Formula & Symmetry & Case & Functional & Result & expt. \\
\hline
GaAlSe₃ & P31c & - & r2SCAN+rVV10 & volume per atom 23.6 Å3/atom & - \\
Ca₂MgPd₁₃Si₂ & R3m & - & r²SCAN & magnetization M 0.00 μB per atom & - \\
CdI2-type HfSe₂ & - & element: Se & r2SCAN+rVV10 & formation energy of a surface Se vacancy 4.06 eV & - \\
AlGeSbO6 & P42nm & (110) surface & r2SCAN+rVV10 & E_vac − E_VBM (semilocal DFT) 8.31 eV; semilocal EA 5.49 eV & - \\
claudetite (As₂O₃) & - & - & r2SCAN+D4 & E_f -1.29 eV/atom & formation enthalpy -655.67 kJ/mol (claudetite, 298.15 K) \\
RhPt₂ & Immm & - & r2SCAN+rVV10 & bulk modulus K 256 GPa & - \\
ZrRu₂Si₂ & I4/mmm & - & r²SCAN & rigidity modulus 91 GPa; modulus of elasticity 237 GPa & - \\
RbNaIn2Te4 & P4/mcc & - & r2SCAN+rVV10 & magnetization M 0.00 μB per atom & - \\